## D022 TaAl3 [I4/mmm]
HSE06 results
DOS within ~0.4 eV of EF: 0.125 states/eV per atom

## SnSiGe2 [R3m], at 0.5 GPa
HSE06 results
remark: doubtful
calculated lowest direct band-gap energy E_dir: 0.276 eV

## ZnS [#186], external pressure of 10 GPa
r2SCAN results
frequency of the lowest Γ-point optical mode (negative values denote imaginary frequencies): 19.21 1/cm
mean electronic dielectric constant ε∞: 5.481
zero-frequency electronic refractive index (directional average): 2.341
birefringence Δn (ne − no): 0.004
observed: ZnS (cubic, F-43m) at ambient pressure: refractive index = 2.4 (at 632 nm, 298 K); ZnS (phase not stated) at ambient pressure: electronic permittivity = 5.2 (optical dielectric constant); ZnS (wurtzite, P63mc) at ambient pressure: size of the birefringence = 0.004 (single crystal, at 1400 nm)

## ordered MgS0.2Se0.8 [#71]
LDA results
remark: doubtful
conduction-band effective mass: 0.29 mₑ

## InGaBAlP4 [#6], uniaxial strain ∥ [001]: -3.6%
MACE-MPA-0 (machine-learned potential) results
remark: without LO-TO splitting
ω_max(Γ): 521 1/cm

## MnNi5 [#65]
PBEsol+SOC results
DOS within ~0.2 eV of EF: 1.182 states/eV per atom
maximum spin magnetic moment on a single atom: 3.191 μB
magnitude of the largest atomic orbital magnetic moment: 0.039 μB

## ScTaO4 [I-4m2], -2.25% uniaxial strain along [001]
r2SCAN results
cell volume per atom: 13.1 Å^3/atom

## Nb11Os [#71], external pressure of 12 GPa
MACE-MPA-0 (machine-learned potential) results
frequency of the lowest Γ-point optical mode (negative values denote imaginary frequencies): 121.9 1/cm